With transition-state theory on RPBE-D3(0) on r2SCAN+rVV10 geometries, we obtain for a single Br atom on free-standing graphene with a six-atom, one-ring hole whose 6 edge atoms are each terminated by one H (remark: not checked against measurements; the atom probably desorbs more easily than it passes; rough, by a factor of ten or more; no tunnelling) a log10 of the rate of crossing the barrier through the sheet in s⁻¹ (from where it lands, 25 °C) of -26.6 and a log10 of the rate of crossing the barrier through the sheet in s⁻¹ (from where it lands, 400 °C) of -5.4.
Calculations on substitutional Cl on the Si site at the Si-terminated CoSi$_2$(111)/Ta-terminated WC-type TaN(0001) coincidence interface (most stable site, solute coverage 1 atom per 0.86 nm², 7:12 coincidence cell, 10.9° rotation, TaN strained -2.2% and -2.2%) with r2SCAN (remark: an idealized interface, with no sites tried inside the TaN) yield a shortest Cl-Co distance from the solute of 2.18 Å, a shortest Cl-Ta distance from the solute of 2.34 Å, a shortest Cl-Si distance from the solute of 2.67 Å, a Bader charge of the Cl solute of -0.73 e and a Voronoi volume of the Cl solute of 14.2 Å³.
With RPBE, we obtain for H-doped Σ11 (332)[1-10] symmetric tilt grain boundary in fcc Cu (solute concentration at the boundary of 1 atom/1.20 nm²) (remark: only its sign in r2SCAN was checked against measurements) a Rice-Wang change in the work of separation per solute atom (negative if embrittling) (solute left where the cleavage finds it) of -0.48 eV.
With LAK with a full core hole on r2SCAN geometries, we obtain for an O atom (neighbours Ga at 1.82 Å (which has 4 O), Ga at 1.84 Å (5 O), In at 2.14 Å (6 O)) in amorphous In-Ga oxide (In:Ga = 3:1) (defect-free, quenched sample 7, 1 eV broadening, energy scale calibrated to ZnO's measured peak) (remark: not checked against measurements; a learned potential made the glass) a peak cross-section of the O K-edge absorption (1st of 2 peaks) of 1.29 Mb and a peak cross-section of the O K-edge absorption (2nd of 2 peaks) of 0.64 Mb.
Calculations on the indium–niobium complex (In$_\text{Hf}$–Nb$_\text{Hf}$) in monoclinic hafnium(IV) oxide in #14 (charge 0, atom: In with 7 O at 2.09 to 2.35 Å, part of the defect) with r2SCAN yield a Bader charge of In (ground state) of 2.02 e.
With LDA, we obtain for Pr-doped polar orthorhombic Hf$_{0.5}$Zr$_{0.5}$O$_2$ (Pca2₁) with Pr on 6.25% of cation sites and charge-compensating vacancies on 1.56% of O sites (σ = 0, Hf$_{15}$Zr$_{15}$Pr$_2$O$_{63}$ SQS (one configuration), monodomain, direction 1 = longest axis, direction 3 = +P defined from the fluorite structure) (remark: not checked against measurements) an elastic constant C44 of 86 GPa, an elastic constant C55 of 84 GPa and an elastic constant C66 of 118 GPa.
With B2GP-PLYP-D3(BJ)//ωB97X-D3(BJ), we obtain for the gas-phase ion-pair formation e⁻ + WCl5(SMe) → WCl5⁻ + SMe⁺ (rearranged) + e⁻ (remark: not checked against measurements) a thermochemical threshold energy at 0 K of 6.41 eV.
With HSE06, we obtain for the lithium–lithium complex (Li$_\text{Ga}$–Li$_\text{i}$) in GaN (gallium mononitride) (charge +1, spin 1, about Cs symmetry, nucleus: N with 3 Ga at 1.94 to 1.98 Å and 1 Li at 1.96 Å, with the most spin, mean of 2 alike) a principal ¹⁴N hyperfine value (smallest in size) of -5.26 MHz, a principal ¹⁴N hyperfine value (middle in size) of -5.43 MHz, a principal ¹⁴N hyperfine value (largest in size) of 48.5 MHz and a core-polarization part of the isotropic ¹⁴N hyperfine coupling of -18.2 MHz.